Simulation summary

* tetragonal KTlCl2 (P4/mmm): GGA-PBEsol (remark: doubtful: it includes the strain energy of another functional's geometry) ΔH_mix relative to KCl (Fm-3m) and TlCl (Fm-3m) -6.809 meV per atom